Calculated properties

Calculations on B on Al's site next to Sc on Al's site in wurtzite AlN (P63mc) (charge +1, spin 1/2, about Cs symmetry, nucleus: N with 4 Al at 1.87 to 1.90 Å, 2.91 Å from the atom with the most spin, mean of 2 alike) with DD-PBE0 on HSE06 geometries yield an isotropic hyperfine parameter A$_{iso}$ of ¹⁴N of 3.42 MHz, a dipolar hyperfine coupling T of ¹⁴N (A∥ = A$_{iso}$ + 2T) of 2.44 MHz, a ¹⁴N NQCC of 0.13 MHz and a Voronoi spin population of the atom of 0.042 electrons.

With LDA, we obtain for a bilayer of WSiGeN4 (N-Si-N-W-N-Ge-N from the bottom) sliding from AbBcBbA BaAcAaB to AbBcBbA CbBaBbC stacking (sites lettered from the bottom, anions in capitals) (remark: not checked against measurements; the LDA lacks long-range dispersion) an interlayer binding energy (in AbBcBbA BaAcAaB stacking) of 13.38 meV/Å².

With GGA-PBEsol, we obtain for the band of the symmetric Mo-B stretch of B bonded to four Mo (one mode per cell) at the reacting site after the step BH3 → BH2* + H* on bare (110)-oriented Mo (1.1 nm² cell) (remark: the product may have lower forms) a mean length of the bonds involved in the stretch of 2.330 angstrom.

With r²SCAN, we obtain for polar orthorhombic (Pca21) ZrO2 with Sc on 12.5% of the cation sites and Mo on 6.25% of the cation sites (stress-free, one quasi-random Zr26Sc4Mo2O64 cell) (remark: not checked against measurements) an average high-frequency dielectric constant ε$_{∞}$ of 5.16.

Calculations on Zn on B's site in BN (F-43m) (charge 0, spin 1/2, about C3v symmetry, nucleus: B with 4 N at 1.50 to 1.58 Å, 3.19 Å from the atom with the most spin, mean of 6 alike) with HSE06 (remark: in a test radical the isotropic part was over 25% off the all-electron value) yield an a$_{iso}$(¹¹B) of -2.18 MHz and an axial part b of the boron-11 hyperfine tensor (where A∥ = a + 2b) of 0.41 MHz.

With DD-PBE0 on HSE06 geometries, we obtain for antisite In on the P sublattice in In1 P1 (charge 0, spin 1, about C3v symmetry, nucleus: P with 4 In at 2.53 to 2.56 Å, 4.34 Å from the atom with the most spin, mean of 3 alike) (remark: the isotropic part lacks core polarization) an isotropic component of the phosphorus-31 hyperfine tensor of 11.2 MHz and an axial hyperfine parameter b of phosphorus-31 (with A∥ = a + 2b) of 5.65 MHz.

Calculations on the reaction Al(N(CH3)2)(dmap)* → Al(N(CH3)2)* + dmap* on Al/Cu-terminated η2-CuAl(001) (axes b < c < a) (dmap: 1-dimethylamino-2-propoxide) with RPBE//rev-vdW-DF2 (remark: this method puts whole depositions too far uphill) yield a reaction energy with each species adsorbed separately of 0.41 eV.

With PBEsol on HSE06 geometries, we obtain for Hg incorporated on the Ga sublattice in Ga1 P1 (charge 0, spin 1/2, about Cs symmetry, nucleus: Hg with 4 P at 2.47 to 2.54 Å, part of the defect, 2.54 Å from the atom with the most spin) (remark: probably depends on the cell's size; sensitive to the k-mesh) a Voronoi spin population of the atom of 0.037 electrons.

Calculations on the aqueous conversion of [Zr(C4H2O4)(OH)2(H2O)2] (distorted octahedral, singlet, ligand bound by 2 carboxyl O) to [Zr(C4H3O4)(OH)3(H2O)2] (octahedral, singlet, ligand bound by 1 carboxyl O, protonated at carboxyl O) (balanced by liquid water; ligand, in any protonation state: maleate) with r²SCAN-D4/SMD//B3LYP-D4 with no outer waters (remark: not checked against measurements) yield a ΔG⦵ at 25 °C of -1.0 kJ/mol.

With dielectric-dependent r²SCAN hybrid on r²SCAN geometries, we obtain for a vacant C site at the C-core 90° Shockley partial dislocation in C1 Si1 (F-43m, #216) (Burgers vector 1/6⟨112⟩, line along ⟨110⟩, glide plane (111), core structure: glide set, with the double-period reconstruction, one defect per 12.3 Å of line) (remark: the same calculation in r2SCAN missed its lab check in Si) a binding energy to the dislocation (positive = attractive) for a mid-gap Fermi level, charge state 0 at the core and +2 in the bulk of 2.47 eV.

With LDA + Landauer transport, we obtain for manganese impurity at the Σ5 (310)[001] symmetric tilt boundary in fcc iridium (substituting for Ir, 4.28 solute atoms per nm²) (remark: the same calculation in r2SCAN missed its lab check on pure metals' clean boundaries; the solute changed the boundary's structure; what a magnetic solute adds depends strongly on the functional; may not be converged) a segregation-induced change in GB specific resistance of -0.023 fΩ m², an area-specific resistance of 0.754 fΩ m², an average probability of electron reflection of 60.8 % and a conductance per area from the Landauer formula of 0.8072 ×10¹⁵ S/m².

With ωB97M-V//ωB97X-D3(BJ), we obtain for the gas-phase abstraction Sb(N(CH3)2)3 + CH3 → Sb(CH3NCH2)(N(CH3)2)2 + CH4 (remark: this method missed its lab check on activation energies) an activation enthalpy at 298 K relative to the separated reactants on the doublet surface of 32.8 kJ/mol.

Calculations on the reaction O-H* + SiMe(NMe2)3 → O-SiMe(NMe2)2* + HNMe2 (first ligand exchange) on amorphous SiO2 with 4.1 OH per nm² (1.45 nm² cell) with r²SCAN+rVV10 (remark: one patch of a glass that a learned potential made) yield a saddle-point distance R(H···N) of the bond formed in the reaction of 1.03 angstrom, a saddle-point distance R(Si···O) of the bond formed in the reaction of 2.30 angstrom, a TS bond length of the scissile O-H bond of 1.79 angstrom and a TS bond length of the scissile Si-N bond of 1.93 angstrom.

Calculations on Sn–O bond cleavage in Sn(OH)$_{3}$-OSn(OH)$_{3}$ (a cluster model of SnO$_{2}$) by F⁻ in aqueous solution (3 further explicit waters, etchant at 1 mol/L, a path on which the metal first binds the new group) with ωB97M-V/C-PCM//B3LYP-D4 (remark: this method missed its lab check; the change with temperature is unreliable; the metal has fewer neighbors than in many solids, so may react far more easily than its film; the metal may hold too few waters; ωB97M-V's barriers on metals are below measured ones; forms with a further bridge, which can be much lower, were left out) yield a log₁₀(k$_{TST}$/s⁻¹) per bond (80 °C, [etchant] = 1 M) of 5.8.

With r²SCAN with a full core hole, we obtain for an O atom (neighbours Ga at 1.83 Å (which has 4 O), In at 2.12 Å (5 O), In at 2.26 Å (6 O)) in non-crystalline In-Ga oxide of metal composition In:Ga = 1:2 (defect-free, quenched sample 5, 1 eV broadening, energy scale calibrated to ZnO's measured peak) (remark: not checked against measurements; a learned potential made the glass) a σ$_{abs}$ at the only O K-edge peak of 1.23 Mb.

Calculations on the band of the C-H stretch of CH3 bonded to N (the 3rd highest in wavenumber of 3 such; one mode per cell) at the reacting site after the step Ti(NMe2)4 → Ti(NMe2)3* + NMe2* on p(2×2)-O on Ru(0001) at a quarter monolayer in hcp hollows (1.0 nm² cell) with rev-vdW-DF2 (remark: such values missed their lab check in r2SCAN+rVV10; the product may have lower forms) yield a harmonic frequency of 2539 cm⁻¹.

With DD-r²SCAN, we obtain for a Zn substitutional paired with a Zn substitutional in Si (in its lowest form at each charge) (remark: the spin is unsure) a minimum principal component of the elastic dipole tensor for q = 0 (positive = expansive) of -3.0 eV, an intermediate principal elastic dipole component, charge 0 (sign convention: positive = expansive) of 6.3 eV and a largest principal value of the elastic dipole tensor in charge state 0 (positive for lattice expansion) of 6.3 eV.

With r²SCAN, we obtain for a regular Zn-O bond near the interface of amorphous Al2O3 on ZnO(11-20) (0.1 Å into the ZnO from interface 1, total charge 0, reaction: Zn-O + H2 → Zn-H + H-O) (remark: one path at one site in one model; not checked against measurements) a saddle-point energy relative to the neutral site and H$_{2}$ at infinite separation of 2.44 eV and a formation energy of the final state from the neutral site and gas-phase H$_{2}$ of 2.04 eV.

Calculations on interstitial hydrogen near the interface of SiO$_{2}$ with Si$_{0.75}$Ge$_{0.25}$(001) pseudomorphically strained to Si (0.9 Å into the amorphous SiO2 from interface 2, bonded to 1 O at charge +1, bonded to 1 Si at charge -1, Fermi level at the VBM of Si0.75Ge0.25, against H2 molecules) with HISS (remark: one site in one model; a lower state of another sort isn't counted; not checked against measurements) yield a defect formation energy in charge state -1 of 2.29 eV.

With RPBE, we obtain for ZrAl3 (I4/mmm) (D023 structure, in shear on (001) along [110], other stresses relaxed) (remark: the same calculation in r2SCAN missed its lab check) an ideal shear strength (first maximum of the true stress) of 11.3 GPa.

Calculations on the splitting of adsorbed Si$_{2}$H$_{6}$ into adsorbed SiH$_{3}$SiH$_{2}$ and one hydrogen adatom on the silicon-terminated (210) face of TiSi (axis lengths b < c < a) with RPBE//rev-vdW-DF2 (remark: the barrier may be far too high, as the path may not begin at the reactant's lowest pose; no saddle, as the path falls straight to the products) yield a highest energy on the proposed pathway, relative to the vapor-phase reactant of -0.44 eV.

With GGA-PBEsol, we obtain for tetragonal (P42/nmc) HfO2 with Nd on 6.25% of the cation sites and compensating vacancies on 1.56% of the O sites (clamped to the polar phase's (001) plane at -2% biaxial strain, in its own lowest orientation, one quasi-random Hf30Nd2O63 cell) (remark: the same calculation in r2SCAN+rVV10 missed its lab check; the tetragonal cell is distorted, and is tetragonal only on average) an energy above the polar Pca2_1 film of 29.1 meV per formula unit.

With DD-RSH-CAM, we obtain for Rh on Be's site in wurtzite BeO (P63mc) a shortest Rh–O separation, defect charge -3 of 2.00 angstrom and a Δr(Rh) from the lattice site, q = -3 of 0.40 angstrom.

With DLPNO-CCSD(T)/CBS//B3LYP-D4 plus ωB97M-V/SMD solvation, we obtain for the reaction in which HO$_{2}$⁻ in water oxidizes the silicon–silicon bond of the Si model cluster Si(OH)$_{3}$-SiH$_{2}$F (3 further explicit waters, etchant at 1 mol/L, multistep oxidation) (remark: this method missed its lab check) a Gibbs free energy of the reactant complex relative to the separated reactants at 25 °C of -11.0 kJ/mol, a Gibbs energy of activation for TS1 measured from the separated reactants (Si-O formation and H transfer, 25 °C) of -0.2 kJ/mol, a Gibbs free energy of the intermediate (bond intact) relative to the separated reactants at 25 °C of -34.7 kJ/mol, a G$_{rel}$ of TS2 (Si–O formation, Si–Si and O–O scission, 3 × H transfer, 25 °C, zero at isolated reactants) of -12.0 kJ/mol and a ΔG of the product complex vs. separated reactants (25 °C) of -617.9 kJ/mol.

With r²SCAN, we obtain for La on Al's site next to Zr on Al's site in alpha-Al2O3 (R-3c) (in its lowest form at each charge) (remark: not checked against measurements) a relaxation volume in charge state +1 with the Fermi level at the valence band maximum of 29.3 Å³, a relaxation volume (charge state +1, electron reservoir at the CBM) of 37.3 Å³, a gradient of formation energy against tensile biaxial strain, (001) plane, charge +1, p-type limit (E$_{F}$ at VBM) of -838 meV/% and a formation energy change per unit tensile strain under [100] uniaxial stress, q = +1, E$_{F}$ at the valence band maximum of -296 meV/%.

With r²SCAN with HSE06 band edges, we obtain for Co incorporated on the Nb sublattice in ζ-Nb$_{2}$O$_{5}$ (remark: less sure for a partly filled d or f shell; the host's gap is unsure; this method missed its lab check) a (5+/3+) transition level above the valence band of 0.85 eV, a (5+/3+) transition level below the conduction band of 3.21 eV, a (3+/+) transition level above the valence band of 1.17 eV, a (3+/+) transition level below the conduction band of 2.90 eV, a (+/0) donor level above the valence band of 1.18 eV and a (+/0) donor level below the conduction band of 2.88 eV.

With r²SCAN, we obtain for As incorporated on the N sublattice paired with Zn incorporated on the Ga sublattice in Ga1 N1 (charge -1) an average partial charge from Bader analysis of 3 nitrogen atoms 2.5 Å away from the defect center of -1.60 e, an average partial charge from Bader analysis of 3 gallium atoms 2.9 Å away from the defect center of 1.39 e, a Bader effective charge of an individual Ga atom at a distance of 3.0 Å from the defect center of 1.63 e, a Bader effective charge of an individual N atom at a distance of 3.2 Å from the defect center of -1.61 e, an average partial charge from Bader analysis of 2 gallium atoms 3.2 Å away from the defect center of 1.62 e and an average partial charge from Bader analysis of 2 gallium atoms 3.3 Å away from the defect center of 1.62 e.

With PW6B95-D3(BJ)//ωB97X-D3(BJ), we obtain for the product complex of the gas-phase ligand exchange AlH(CH3)2 + Al(N(CH3)2)3 → AlH(N(CH3)2)(CH3) + Al(N(CH3)2)2(CH3) (singlet) (remark: not checked against measurements) an enthalpy relative to the separated reactants at 298 K of -242.6 kJ/mol.

Calculations on an O atom (bonded to 3 In; 2.44 Å from the defect) at an O vacancy holding one H (charge -1; as H on metal; the missing O was bonded to 4 In; nearest metals In at 1.8 Å, In at 1.9 Å, In at 2.1 Å, In at 2.8 Å and Ga at 3.7 Å) in amorphous In-Ga-Zn oxide (In:Ga:Zn = 5:1:3) with LAK on r²SCAN geometries (remark: such values missed their lab check; a learned potential made the glass; it may ionize in a larger cell; metals trap two of the electrons, and in HSE06 such forms are almost never as stable as charge +1) yield a ¹⁷O quadrupole coupling C_Q (eQV_zz/h) of 4.68 MHz.

Calculations on an interstitial Co atom in cubic ZnS with r²SCAN with HSE06 band edges (remark: a lower state may be missing; less sure for a partly filled d or f shell; the host's gap may be too narrow) yield a (2+/+) double donor level above the valence band of 0.82 eV, a (2+/+) double donor level below the conduction band of 2.55 eV, a (+/0) donor level above the valence band of 2.82 eV and a (+/0) donor level below the conduction band of 0.55 eV.

Calculations on (O$_{2}$)_i in amorphous In–Ga–Zn–O (In:Ga:Zn = 2:1:2) with DD-PBE0 (remark: a learned potential made the glass; not checked against measurements, and a related check on crystals missed) yield a site-to-site spread (1σ) in the 0/-2 transition level for sites next to voids of 0.25 eV and a site-to-site spread (1σ) in the -1/-2 transition level for sites next to voids of 0.38 eV.

With r²SCAN+rVV10, we obtain for the reaction Al(OiPr)2* + F* → Al vacancy + AlF(OiPr)2(g) at a top Al atom (originally bonded to 5 F) on α-AlF$_{3}$(01-12), 5c site (1.92 nm² cell) (remark: not checked against measurements; a state may be metastable) an energy required for desorption of the etch product of 5.72 eV.